Within GGA-PBEsol, Pt₂MnZr [Pmmm, #47] (+0.5% biaxial strain parallel to (001)) (remark: not the ground state) is found to have a unit cell dimension a of 3.901 Å, a b lattice parameter of 3.983 Å, a c-axis length of 3.992 Å, a mass density of 14.36 g/cm3, a mean nearest-neighbor separation of 2.787 Å and a minimum first-shell coordination distance d_min of Zr of 2.787 Å.

Within PET-MAD-S 1.6+D3(BJ) (machine-learned potential), MgLi₂I₄ [Cmmm, #65] is found to have a bulk modulus B of 20 GPa.

Within DFT-LDA, V2CrS4Se2 [P3m1] (remark: doubtful: the smearing may have much effect on the result) is found to have a N(E) within ~0.2 eV of E_F of 0.778 states/eV per atom and a highest spin moment of any atom of 0.001 μ_B.

InGa6Sb5As2 [R3m] (-3% biaxial strain in the (0001) plane) was studied in r²SCAN, where its mean atomic volume equals 27 Å3/atom.

NiCoFe₂ [P4/mmm, #123] (-3% biaxial strain parallel to (110)) was studied in MACE-MPA-0 (machine-learned potential), where its mean atomic volume equals 11 Å3/atom.

Within MACE-MPA-0 (machine-learned potential), CrVZr₄N₆ [C2/m, #12] is found to have a ΔH_f of -1.3 eV/atom.

Within r²SCAN, MoV₂O₆ [P3̄1m, #162] (at the lattice parameters of Ta₂MoO₆) (remark: doubtful) is found to have a highest spin moment of any atom of 1.424 μ_B.

Within r²SCAN, AlCuRh₂ [P2/m, #10] (at the lattice parameters of Ni₂CuAl) (remark: doubtful) is found to have an average electron speed at the Fermi level of 5.221 10⁵ m/s.

Sc₆Te₂S [C2/m, #12] was studied in PET-OMat-S (machine-learned potential), where its VRH shear modulus G equals 40.13 GPa, its E_Hill equals 101.7 GPa, its Poisson's ratio (Hill) equals 0.267, its isotropic aggregate V_P equals 5.235 km s⁻¹, its aggregate shear-wave velocity V_S equals 2.950 km s⁻¹ and its Debye temperature from elastic constants equals 347.2 K.

Within WC, wurtzite Si₀.₅Ge₀.₅ [P6₃mc, #186] is found to have a calculated lowest direct band-gap energy E_dir of 0.397 eV.

Within optPBE-vdW, NiNb₂ [P4/nmm, #129] (at the lattice parameters of Nb₂Pd) is found to have a N(E) within ~0.2 eV of E_F of 1.075 states/eV per atom.

RuLaBa₂O₆ [R3̄, #148] was studied in HSE, where its unit cell dimension a equals 6.060 Å, its c-axis length equals 14.64 Å, its mass density equals 6.534 g/cm3, its mean nearest-neighbor separation equals 2.154 Å, its minimum first-shell coordination distance d_min of Ru equals 1.950 Å and its distance from ruthenium to the furthest atom in its first coordination sphere equals 1.950 Å.

Within DFT-LDA, MnMg₃O₄ [Pmmm, #47] is found to have an electron effective mass m* of 2.11 mₑ.

Ni4Ru3Al [Pmmm] was studied in r²SCAN, where its ΔH_f equals -0.1 eV/atom.

PbCdSnSe3 [Imm2] was studied in HSE, where its calculated lowest direct band-gap energy E_dir equals 1.153 eV.

Within DFT-LDA, Al₃Ni₂Ru [P3̄m1, #164] (-0.75% biaxial strain parallel to (112̄0)) is found to have a N(E) within ~0.2 eV of E_F of 0.498 states/eV per atom.